Computed values

PdIrGe (P6_3mc) was studied in PET-OMat-S (machine-learned potential), where its bulk modulus equals 170 GPa.
Within PET-OMat-S (machine-learned potential), Ca2Bi3 (Immm) is found to have a bulk modulus of 38 GPa.